Calculated properties

According to TASK on r2SCAN geometries, SiC (polytype 3C, space group F-43m, dopant Zn, C-site dopant occupancy 3.12%, concentration 1.5×10²¹ cm⁻³) (periodic dopants in the neutral charge state, lattice vectors of the r2SCAN-relaxed undoped host, spin-orbit effects omitted) (remark: not checked against measurements; the valence band edge is ill-defined) has a doping-induced valence-band-edge shift ΔEv for the lowest split component (majority spin) of -0.290 eV, a spectral weight (SW) of the lowest-energy majority-spin level arising from VBM splitting of 77 %, a doping-induced shift of the second-lowest level of the split valence band edge (majority spin) of 1.545 eV and a majority-spin spectral weight of the second-lowest level of the split valence band edge of 19 %.

At the rev-vdW-DF2//r2SCAN+rVV10 level, the etch step (*N)2(*NH)SiF + HF(g) + HF(g) → (*N)(*NH)SiF2 + *NH + HF(g) (HF breaking the Si-N back bond (to *N), with a second HF as the proton's relay) on non-crystalline Si3N4 with surface concentrations [NH2] = 4.3 nm⁻² and [NH] = 4.3 nm⁻² (Si center, neighbors before reaction F (1.61 Å), N (1.70 Å), N (1.78 Å) and N (1.82 Å), scission of the 1.78 Å bond, 1.16 nm² cell) (remark: r2SCAN+rVV10 missed its lab check on barriers; a higher saddle may lie on the way; its edge-sharing tetrahedra may be unusually reactive; one patch of a glass that a learned potential made; one site of one small amorphous model; the surface is metastable, as it has a lower form) shows a transition-state energy relative to the separated reactants of -0.14 eV and a transition-state energy relative to the adsorbed products of 1.48 eV.

At the HSE06-D3(BJ)//r2SCAN+rVV10 level, the ligand transfer F* + In(CH3)3 → CH3* + InF(CH3)2, which hands CH3 to a top Zr atom (originally bonded to 5 F and 3 O) on fluorinated monoclinic ZrO2(-111), with 18.0 F per nm² (1.33 nm² cell) (remark: not checked against measurements; the starting site has a lower form; the surface is metastable, as it has a lower form) shows an energy of the most strongly bound state found relative to the separated reactants of -1.58 eV and a reaction energy from the most strongly bound state found to the separated products of 2.54 eV.

According to ωB97M-V/SMD//B3LYP-D4, Si–Si bond rupture in aqueous medium with OH⁻ as the etching species (silicon represented by the cluster Si(SiH3)F2–SiH3) (no explicit water beyond the model, etchant concentration 1 mol·L⁻¹, associative mechanism) (remark: this method missed its lab check; with so few waters the separated reactants lie too high, so the etchant seems too reactive) has an electronic energy of the reactant complex relative to the isolated reactants of -10.0 kJ mol⁻¹, an electronic energy change from the separated reactants to the first intermediate (adduct) of -153.0 kJ mol⁻¹, an Eel(TS2, Si–Si breaking) − Eel(separated reactants) of -114.0 kJ mol⁻¹, an electronic energy of the second intermediate (bond cleaved, new group on the central atom) relative to the separated reactants of -116.4 kJ mol⁻¹, a relative electronic energy of TS3 (H transfer, separated reactants set to zero) of -112.6 kJ mol⁻¹ and an electronic energy of the post-reactive complex measured from the reactants at infinite separation of -216.7 kJ mol⁻¹.

At the LC-ωPBE level, a near-interface Ga dangling bond with three N back-bonds at SiO2 on both polar faces of Al0.25Ga0.75N (0.6 Å into the Al0.25Ga0.75N from interface 1, the metal face, (0001), of Al0.25Ga0.75N against SiO2, total charge 0, reaction: Ga• + H2O → Ga-OH + H) (remark: one path at one site in one model; the released atom ends up bonded, not free; not checked against measurements) shows a forward reaction barrier of 1.91 eV.

At the PBEsol ΔSCF on r2SCAN geometries level, a gold atom occupying a gallium lattice site (Au_Ga) in gallium phosphide (GaP) (charge -2, atom: P with 3 Ga at 2.31 Å and 1 Au at 2.39 Å, 2.4 Å from the defect) (remark: such values missed their lab check, which had only other elements; one k-point can split like atoms by about 0.3 eV) shows a change in phosphorus 2p binding energy from its perfect-crystal value of -0.88 eV.

According to PW6B95-D3(BJ)//ωB97X-D3(BJ), the gas-phase ligand exchange WOF4 + Al(CH3)2Cl → WOClF3 + Al(CH3)2F (remark: not checked against measurements) has a heat of reaction ΔH at 298 K of -1.1 kJ mol⁻¹.

At the PBEsol (partly with r2SCAN force constants) + T-matrix level, a titanium interstitial (Ti_i) in silicon (Si) (+1 charge state with 3 unpaired e⁻) (remark: not checked against measurements; leaves out scattering by the defect's spin or reorientation) shows a lowest phonon scattering resonance frequency (sharp or broad) from phase-shift analysis of 6.5 THz.